First-principles data

Ru2TaVO8 (Imm2), -1.2% isotropic strain within the (010) plane by r2SCAN => density of states within about 0.4 eV of the Fermi energy 0.418 states/eV per atom, E_strained − E_unstrained 5.821 meV/atom, average in-plane normal stress (+ tensile, − compressive) -7.669 GPa
BaCrV2O8 (P-3m1) by MS2 (remark: doubtful: it includes the strain energy of another functional's geometry) => E_form -2.4 eV/atom
ZrHf2Al4 (I4/mmm) by rSCAN => average volume per atom 19 Å^3/atom
PuPt (R-3m) by HSE06 (remark: not the ground state) => density of states within about 0.2 eV of the Fermi energy 0.575 states/eV per atom, spin polarisation of the electronic states near the Fermi level 6.49 %, largest atomic spin magnetic moment 4.686 μ_B
Mn3ZnC2 (P63/mmc), antiferromagnetic order between adjacent (11-20) planes by r2SCAN => density of states within about 0.4 eV of the Fermi energy 0.395 states/eV per atom, largest atomic spin magnetic moment 2.618 μ_B, ΔE vs. FM start 48.36 meV per Mn atom
Cu3VSe4 (copper vanadium selenide) (Pmn21) by MACE-MPA-0 (machine-learned potential) => E_form -0.3 eV/atom
IrRh2Pt12 (I4/m) by r2SCAN => a-axis lattice constant 6.204 Å, unit-cell parameter c 11.74 Å, D_calc 20.14 g/cm3, mean NN distance 2.757 Å, shortest Pt–neighbor distance in the first coordination shell 2.756 Å, maximum first-shell bond length around platinum 2.820 Å
Ti3SbO2 (P-3m1), at 9 GPa by PBEsol => average volume per atom 12 Å^3/atom
MgCo2BiO6 (R3) by r2SCAN => computed band-gap energy 0.0 eV
MgCrMn2B4 (Pmmm) by RPA@r2SCAN => E_form -0.3 eV/atom
RhNiPt2Al4 (Imm2), under uniaxial strain of -2.4% in the [010] direction by r2SCAN => unit cell dimension b 5.820 Å, D_calc 10.15 g/cm3, mean NN distance 2.573 Å, ⟨ε_⊥⟩ 1.232 %
Ca2MgRh2 (Immm) by PBEsol => lowest optical phonon frequency at Γ (imaginary shown as negative) 73.27 cm⁻¹
Ag4Al3 (I4mm), -1.2% isotropic strain within the (001) plane by mBEEF (remark: doubtful) => density of states within about 0.2 eV of the Fermi energy 0.364 states/eV per atom
monoclinic Ba2BiTaO6, under uniaxial strain of +1.5% in the [001] direction by evGW0@PBEsol => photon energy at which the absorption coefficient reaches 10 μm⁻¹ 4.281 eV, reflectance (589 nm) 14.88 %, n at 589 nm 2.256, optical constant k at λ = 589 nm 0.000, n at 193 nm 2.647, optical constant k at λ = 193 nm 1.461
SrPdFeAs2 (F222), under uniaxial strain of +1.6% in the [001] direction by r2SCAN => total magnetic moment per atom 0.0 μB/atom
purple plague (gold dialuminide) (Fm-3m), applied [001]–[110] shear of +1.5% by r2SCAN => mean NN distance 2.595 Å, shortest Au–neighbor distance in the first coordination shell 2.595 Å, maximum first-shell bond length around gold 2.606 Å
Ti3NbCN2 (Imm2) by MS-B86bl (remark: doubtful: it includes the strain energy of another functional's geometry) => E_form -1.1 eV/atom
SrSiCl6 (Fm-3m) by PBEsol+D3 (remark: doubtful: it includes the strain energy of another functional's geometry) => E_form -1.5 eV/atom
SrPbHf2O6 (Imm2) by HSE06 => photon energy at which the absorption coefficient reaches 10 μm⁻¹ 5.072 eV, reflectance (589 nm) 13.82 %, n at 589 nm 2.183, optical constant k at λ = 589 nm 0.000, n at 193 nm 2.834, optical constant k at λ = 193 nm 1.192
Hg3ZnSTe3 (R3m) by GW (G₀W₀@r2SCAN) => computed smallest direct gap 0.327 eV
ZrTi2PtSi4 (Pm) by PBEsol => E_form -0.7 eV/atom
Nb2CoNi2Si4 (P3m1) by SCAN => density of states within about 0.2 eV of the Fermi energy 0.553 states/eV per atom
Ge2Mg2SeTe3 (P3m1) by rev-vdW-DF2 => average volume per atom 32 Å^3/atom
C13H16Ru (P212121), under 2 GPa by HISS (remark: doubtful) => harmonic average of the effective mass of holes over crystal directions 7.207 m_0